Simulation summary

Crystal; System; Theory; Remark; Result
H/Si(111) (initially one H atop each surface Si) with 7.8 × 10¹⁴ cm⁻² of the H replaced by Br; recoil ejection of Br from the surface, kick along the outward normal to the Br atom, which has 1 Br-Si bond to the surface and is outermost, 1.15 nm² cell at 0 K, one trajectory after a recoil of 4.803 eV; r2SCAN molecular dynamics; -; "kinetic energy of the Br along the normal (at 16.26 fs) 3.89 eV; kinetic energy of the Br along the normal (at 35.26 fs) 2.67 eV; kinetic energy of the Br along the normal (at 54.24 fs) 1.79 eV; kinetic energy of the Br along the normal (at 82.06 fs) 1.04 eV; kinetic energy of the Br along the normal (at 117.83 fs) 0.71 eV"
initially bare monoclinic HfO2(-111), then modified (O replaced by 2 Br: 3.1 per nm²); recoil ejection of Br from the surface, kick along the outward normal to the Br atom, which has 1 Br-Hf bond to the surface and is outermost, 1.31 nm² cell at 0 K, one trajectory after a recoil of 4.961 eV; r2SCAN molecular dynamics; the fragment may still share charge with the slab where its flight was stopped; "kinetic energy of the Br along the normal (at 15.94 fs) 4.27 eV; kinetic energy of the Br along the normal (at 33.5 fs) 3.36 eV; kinetic energy of the Br along the normal (at 51.5 fs) 2.71 eV; kinetic energy of the Br along the normal (at 72.5 fs) 2.22 eV; kinetic energy of the Br along the normal (at 93.49 fs) 1.92 eV"